Calculated properties

1. dimer-reconstructed Si(100)-(2×1) surface with each dimer atom capped by one F, etch step (*Si)2(*SiF)Si• + IF5(g) → (*Si)2(*SiF)SiF + IF4(g) (the dangling bond taking F from IF5), 1.18 nm² surface cell: r2SCAN+rVV10 d_Si-F (new bond, product) 1.60 Å
2. wurtzite AlN in P63mc, vacancy of Al next to interstitial H, charge 0, spin 1, about Cs symmetry, nucleus: Al with 4 N at 1.87 to 1.89 Å, 1.87 Å from the atom with the most spin, mean of 2 alike, the lower in isotropic coupling's size of 2 such: DD-PBE0 on HSE06 geometries (remark: the isotropic part lacks core polarization) isotropic hyperfine parameter a for ²⁷Al -13.3 MHz, b(²⁷Al) = (A_∥ − A_iso)/2 0.44 MHz
3. pristine Mo(110) surface, reaction Si2H6 → SiH3* + SiH3* (dissociative adsorption), 1.12 nm² surface cell: rev-vdW-DF2//r2SCAN+rVV10 (remark: not checked against measurements) binding energy before reaction (negative if bound) -4.29 eV, product energy referenced to the separated reactants -4.53 eV
4. Ca/Mo co-substituted Pca2₁ ZrO₂ (Ca on 3.12% of cation sites, Mo on 3.12% of cation sites), unstressed, one Zr₃₀CaMoO₆₄ special quasi-random structure, single-domain, long axis labelled 1, positive 3 along the polarization relative to the fluorite parent phase: HSE (remark: not checked against measurements) piezoelectric coefficient d33 -2.3 pm/V, piezoelectric coefficient d31 -9.6 pm/V, piezoelectric coefficient d32 -2.6 pm/V, piezoelectric coefficient d15 -7.9 pm/V, piezoelectric coefficient d24 6.6 pm/V, effective thin-film piezoelectric constant d33,f, clamped in plane, along c -4.79 pm/V
5. (101)-oriented alpha-cristobalite SiO₂ with 4.9 Q3 Si-OH surface sites per nm², band of the Si-H stretch of SiH3 bonded to O (the lower in wavenumber of 2 such; one mode per cell) at the reacting site before the step O-SiH3* + H2O → O-SiH2(OH)* + H2 (earlier: SiH3(NiPr2) binds at O-H and loses NiPr2 as HNiPr2), cell area 1.6 nm²: GGA-PBEsol (remark: not checked against measurements; rough, from few k-points) IR band intensity per simulation cell (sum over both field directions parallel to the surface) 230 km/mol
6. hexafluoroacetylacetone (enol) adsorbed on amorphous Si3N4 with 4.3 NH2 and 4.3 NH per nm², coverage 0.86 per nm², reacted: split into C5HO2F6 (unbound) and H (on N), 1 O-H bond opened: ωB97M-V//r2SCAN+rVV10 (remark: not checked against measurements; one small patch, and a learned potential made the glass; the surface is metastable, as it has a lower form; other products may be lower) ΔE_ads, reactive, from the gas phase (exothermic < 0) -1.45 eV
7. gaseous TiF4(NH3), name: amminetetrafluorotitanium: B2GP-PLYP-D3(BJ)//ωB97X-D3(BJ) (remark: not checked against measurements) vertical IP 12.79 eV, first adiabatic ionization energy (cation fragmented but still loosely held together) 10.28 eV, VEA 0.12 eV, adiabatic electron affinity EA_ad 1.09 eV, anion VDE 1.97 eV
8. the gas-phase dissociative ionization e⁻ + AlMe3(NCMe) → AlMe3⁺ + MeCN + 2 e⁻, NCMe: acetonitrile: PBE0-D3(BJ)//ωB97X-D3(BJ) (remark: not checked against measurements) thermochemical threshold E_th(0 K) 9.49 eV
9. amorphous InGaZnO4 of low density (5.24 g/cm³), Ga atom (neighbours O at 1.85, 1.87, 1.96 and 2.11 Å; H at 1.61 Å; nearest metal Ga at 2.72 Å; 1.61 Å from the defect) at interstitial H (charge -1; as H on metal; nearest metals Ga at 1.6 Å, Ga at 1.8 Å, Ga at 2.6 Å, Zn at 2.7 Å and Zn at 3.4 Å): r2SCAN ΔSCF (remark: not checked against measurements; a learned potential made the glass; usually not the lowest form at this charge; without the cell's charged background, about 0.2 eV higher per unit of positive charge) Ga 2p BE shift vs. mean Ga BE of the defect-free film -0.25 eV
10. 4H-SiC(0001̄) with single-bilayer steps and hydrogen passivation everywhere but the reaction site, reaction SiCl4(g) → SiCl3* + Cl* (dissociative adsorption; SiCl3 goes to the C atom and Cl to the Si atom) at an atom of a step's edge and a top atom bonded to it (bare Si and bare C), 2.62 nm² surface cell: r2SCAN+rVV10 transition-state Bader charge of the reacting C atom -2.75 e, transition-state Bader charge of the reacting Cl atom -0.76 e
11. an interstitial O2 molecule in amorphous In-Ga-Zn oxide (In:Ga:Zn = 3:2:1), at a site beside a void where it rests at charge 0 as a triplet O2 molecule, with O bonded to Zn at 2.36 Å, and O bonded to no metal: HISS (remark: a learned potential made the glass; not checked against measurements, and a related check on crystals missed; one site in one model) effective correlation energy U_eff 0.17 eV
12. aqueous cleavage of the Si-O bond of Si(OH)2(O⁻)-OSiH3 (a cluster model of SiO2 in an alkali) by water (helped by H3PO4), explicit solvation by 3 further H2O, 1 mol dm⁻³ etchant, associative mechanism as an alternative to the lowest route found: r2SCAN-D4/SMD//B3LYP-D4 (remark: this method missed its lab check) Gibbs free energy barrier at 25 °C (largest rise from the reactants or any preceding minimum) 62.5 kJ/mol